Ta2NbPt (P42/mmc) by r²SCAN -> magnitude of the Nb quadrupole coupling constant 74.9 MHz, highest NQR transition frequency for Nb 12.5 MHz
YbEuH2Br2 (No. 99) by r²SCAN -> hull distance 17 meV atom⁻¹, cohesive energy per atom 3.43 eV/atom, density 6.67 g/cm3, formation energy per atom including spin-orbit coupling -1.484 eV/atom
NiSr2O3F (No. 107) by r2SCAN+U -> principal component of the electric field gradient at the fluorine site -0.65 ×10²¹ V/m², quadrupole asymmetry parameter for fluorine 0.00
MnCa3N3 (No. 176) by r²SCAN -> magnetization M 0.00 Bohr magnetons per atom